First-principles data

r2SCAN meta-GGA predicts that a neutral Br vacancy (next to 8 Br, 2 La, 1 Na and 1 Sr) in NaSrLaBr6 in P3 (27-atom cell, from the pure elements) has a formation energy of 3.79 eV.

PET-OMat-S (machine-learned potential) predicts that the (001) facet of IrCo4 in I4/mmm, No. 139 (8.5 Å slab) has a surface energy of 2.62 J/m2.